First-principles data

Formula, Space group, Theory, Magnetic moment [μB per atom]
Pt(SO4)2, P-3, optB86b-vdW, 0.00